Calculated properties

RPBE on r²SCAN geometries gives the recoil ejection of O from the surface of reconstructed bare β-Ga2O3(010) (outermost O atom held by 2 O-Ga bonds to the surface, recoil direction 50° from the outward normal with random open azimuth, 1.37 nm² cell, 0 K) (remark: not checked against measurements) an unrelaxed removal energy of neutral O (all atoms fixed) of 5.84 eV. harmonic transition-state theory on optB88-vdW//rev-vdW-DF2 predicts that the reaction Ru(CO)4* → Ru(CO)3* + CO* on Ru/Si-terminated CsCl-type RuSi(110) precovered with 4.1 I per nm² (0.97 nm² cell) (remark: the same calculation in rev-vdW-DF2 missed its lab check on clean surfaces' barriers; the saddle has no imaginary mode on a rigid slab; the saddle is mainly another motion than the bond's breaking; may be too fast, as any rise to the separated fragments isn't counted) has a log10 of the forward rate constant in s⁻¹ at 200 °C of 7.5, a log10 of the forward rate constant in s⁻¹ at 300 °C of 8.4, a log10 of the forward rate constant in s⁻¹ at 400 °C of 9.0 and a log10(reaction probability per collision from the gas) at 300 °C, site blocking by the layer ignored of 0.0. optB86b-vdW on r²SCAN geometries gives potassium diffusing by the vacancy mechanism in V2AlC in P6_3/mmc (substitutional on the Al site, paired with V_Al) (remark: the same calculation in r2SCAN missed its lab check) an extrinsic diffusion activation energy (fixed vacancy concentration) of 0.28 eV. r²SCAN ΔSCF on r²SCAN+rVV10 geometries gives an Al atom (in C2H6Al; bonded to 2 C, and to 2 O of the surface) of the adsorbed product of the step O-H* + AlMe3 → O-AlMe2* + CH4 on a-Al2O3 (7.2 OH/nm²) (coverage 0.90 × 10¹⁴ cm⁻²) (remark: its lab check passed, but had no case like this; one small patch, and a learned potential made the glass; the surface is metastable, as it has a lower form; the product may have lower forms) an Al 2p3/2 chemical shift referenced to the substrate's own Al 2p3/2 line of -0.59 eV, a ΔBE_initial(Al 2p3/2) vs. substrate peak of -0.76 eV and a screening component of the substrate-referenced aluminum 2p3/2 binding-energy shift of 0.17 eV. r²SCAN + Landauer transport predicts that C at the Σ3 (112)[1-10] symmetric tilt grain boundary (coherent twin) in bcc W (interstitial occupancy, solute areal density of 8.13×10¹⁴ cm⁻²) (remark: this method missed its lab check on pure metals' clean boundaries; may not be converged) has a solute contribution to the specific grain boundary resistance of 0.604 fΩ m², an areal resistance of 1.60 fΩ m², a ⟨R⟩, average electron reflection probability of 57.2 % and a specific Landauer conductance (per unit area) of 0.3579 ×10¹⁵ S/m². RPBE at r²SCAN's lattice predicts that the N_P–v_P pair in GaP (C1 geometry, q = +1) has a minimum N-Ga bond distance at the defect in the 64-site cell with one k-point of 1.966 Å. r²SCAN on r²SCAN+rVV10 geometries gives reacted N2O (split into N2 (with no bond to the surface) and O (on P)) on bare InP(110) (coverage 0.68 per nm²) (remark: other products may be lower) a vacuum level (VL) shift due to the adsorbate, referenced to the adsorbate-free surface of 0.13 eV. r²SCAN ΔSCF on r²SCAN+rVV10 geometries gives an Al atom (in C2H6Al; bonded to 2 C, and to 2 O of the surface) of reacted AlMe3 (split into C2H6Al (on O) and C2H6 (with CH3 from the slab, with no bond to the surface)) on α-cristobalite SiO2(101) surface with 4.9 OCH3 groups per nm² (coverage 0.61 × 10¹⁴ cm⁻²) (remark: its lab check passed, but had no case like this; its calibration, in a metal, may not carry over; other products may be lower) an Al 2p3/2 core-level binding energy (CLBE, from the surface's pre-adsorption vacuum level, aligned to one measured peak) of 77.81 eV.